Computed values

compound & case & theory & remark & result \\
\hline
low-cristobalite SiO$_2$(101) carrying 4.9 single silanol (≡Si–OH) sites per nm² & etch step (*O)3SiF + HF(g) + H2O(g) → (*O)2SiF2 + *OH + H2O(g) (HF breaking the Si-O back bond, with H2O as the proton's relay; biaxially strained by -2%), A$_{cell}$ = 1.57 nm² & rev-vdW-DF2//r²SCAN+rVV10 & r2SCAN+rVV10 missed its lab check on barriers & activation barrier (from the adsorbed state) 1.33 eV; transition-state energy (relative to the separated reactants) 0.07 eV; reverse barrier (from the adsorbed products) 0.42 eV \\
β-Si3N4(0001) with 6.0 NH2 and 6.0 NH per nm² & etch step (*N)2(*NH)SiF + FNO(g) → (*N)2SiF2 + *NH(NO) (FNO breaking the Si-N back bond (to *NH)), 1.50 nm² cell & HSE06-D3(BJ)//r²SCAN+rVV10 with a ωB97M-V cluster correction & r2SCAN+rVV10 missed its lab check on barriers; a lower path may exist & activation barrier (from the adsorbed state) 1.61 eV; transition-state energy (relative to the separated reactants) 1.48 eV; reverse barrier 0.67 eV \\